A pair made of a substitutional Ge impurity at the Zr site and a substitutional Nb impurity at the Zr site in m-ZrO$_2$ (charge 0, spin 1/2, about C1 symmetry, nucleus: Nb with 7 O at 1.94 to 2.30 Å, part of the defect, 3.88 Å from the atom with the most spin) was studied in HSE06 (remark: transition-metal guests' couplings missed their lab check; this charge is never the stable one), where its smallest-magnitude principal value of the ⁹³Nb hyperfine tensor equals -5.18 MHz, its intermediate-magnitude principal value of the ⁹³Nb hyperfine tensor equals -10.1 MHz, its largest-magnitude principal value of the ⁹³Nb hyperfine tensor equals -11.1 MHz and its core-polarization contribution to the ⁹³Nb isotropic hyperfine coupling constant equals -0.88 MHz.